r²SCAN+U run on CeNa2KBr6 in R3 finished: spacing between the uppermost valence band and the next one of like spin = 1.40 eV, depth of the opposite-spin valence-band top below the VBM = 1.40 eV
r2SCAN run on FeN2 in Pnnm finished: average atomic basin volume of iron from Bader analysis = 7.4 Å3, average atomic basin volume of nitrogen from Bader analysis = 8.3 Å3
r2SCAN run on InAu4CuMg2 in R-3m finished: shortest Cu–Au bond length = 2.68 Å, shortest Mg–Au bond length = 2.69 Å, shortest Au–In bond length = 2.87 Å
r²SCAN+U run on TiHfMnO6 in P4_2nm finished: mean atomic volume = 10.7 Å³ per atom